Computed values

We ran r2SCAN on the (100) surface of Cs3VO2S2 (space group Imm2) (16.3 Å film) (remark: doubtful: the cells may differ in a second way, such as a distortion that only some of them made, so their differences needn't come from the stated change) and found that its E_surf is 0.03 J/m^2.
We ran PBEsol on the Cd1 In1 S1 Sb1(11-20) surface (space group R3m, #160) (slab thickness = 8.8 Å) and found that its E_surf is 0.30 J/m^2.